First-principles data

Formula & Space group & Method & Mean Hg-site bond distance (CN = 6) [Å] \\
\hline
HgMg$_5$O$_6$ & No. 12 & DFT-PBE & 2.372 \\
Hg4SSeTe2 & P2/m & DFT-PBE & 2.966 \\
W$_2$HgMgO$_8$ & No. 3 & DFT-PBE & 2.344 \\
HgCdMg$_4$O$_6$ & No. 10 & DFT (LDA) & 2.374 \\
MgHgCl2Br2 & Cm & PBE+D3(BJ) & 2.764 \\